First-principles data

compound; space group; system; theory; result; measured
Sr3Ge10; No. 166; -; r2SCAN+rVV10; bulk modulus 58 GPa; -
IrPtSnSiSb; No. 129; -; r2SCAN+rVV10; formation energy -0.39 eV per atom; -
W6B; No. 69; -; r2SCAN; "density 18.11 g/cm³; energy above competing phases 192 meV/atom; cohesive energy 7.64 eV/atom; states at Fermi level 0.48 per eV per atom"; -
Li9Be2As2O2Cl3(101) slab; No. 139; -; r2SCAN; surface energy 0.55 J/m²; -
Tc5Au9Tl26; No. 11; NSP calculation; r2SCAN; "density 12.15 g/cm³; cohesive energy 2.89 eV/atom; states at Fermi level 0.493 per eV per atom"; -
Nb2OTe2; P21/m; -; r2SCAN+rVV10; formation energy -1.16 eV per atom; -
AlRhS3; No. 11; -; r2SCAN+rVV10; "density 4.32 g/cm³; cohesive energy 4.64 eV/atom"; -
RuPoBr6; P-31c; -; HSE06+D3; calculated band gap 1.86 eV; -
KNbMoO6(100) slab; No. 100; -; PBEsol; surface energy 0.57 J/m²; -
LaCuRe2O6(01-12) slab; No. 155; -; r2SCAN; surface energy 1.16 J/m²; -
YCuNiS4; P-1; -; r2SCAN+rVV10; formation energy -1.03 eV per atom; -
Cu2GaGe; No. 4; -; r2SCAN; net magnetic moment 0.00 μB per atom; -
TiTaFe4Ge2; P4/mmm; -; r2SCAN; net magnetic moment 0.00 μB per atom; -
NaMn3CrTe5; No. 40; -; r2SCAN; "largest atomic moment 4.36 μB; magnetisation 0.00 T; lead of parallel spins over the best other order -53 meV per magnetic atom"; -
Be13Si3B6C2; P-4m2; -; r2SCAN; "density 2.48 g/cm³; energy above competing phases 44 meV/atom; cohesive energy 4.90 eV/atom"; -
Mn2SiO4(101) slab; No. 122; -; r2SCAN; surface energy 1.11 J/m²; -
Mg5(BO3)3F; No. 62; -; diffusion Monte Carlo on cohesion (with LDA's fixed nodes); cohesive energy by diffusion Monte Carlo 5.89 eV per atom; -
TiTa2Co9; No. 164; -; r2SCAN; formation energy -0.10 eV per atom; -
Fe3C; R-3c; -; r2SCAN; "largest atomic moment 2.31 μB; magnetisation 1.99 T; size of the spin polarisation at Fermi level 55 %; lead of parallel spins over the best other order 79 meV per magnetic atom"; Fe3C (cementite, Pnma): saturation magnetisation = 1.24 T
LaAl4Si3; P-3m1; -; r2SCAN; formation energy -0.18 eV per atom; -
Ti6CuGa; No. 123; -; r2SCAN; "density 5.49 g/cm³; energy above competing phases 53 meV/atom; cohesive energy 4.52 eV/atom; states at Fermi level 0.89 per eV per atom"; -
CsCl-type CsI; -; -; r2SCAN; formation energy -1.78 eV per atom; formation enthalpy = -346.6 kJ/mol (298 K)
CoSbSe3; Pnma; no spin; r2SCAN+rVV10; volume 21.3 Å³ per atom; -
Sb2S; No. 166; -; HSE06 with spin-orbit coupling; "narrowing of HSE06's band gap by spin-orbit coupling 0.00 eV; band gap by HSE06 without spin-orbit coupling 0.00 eV"; -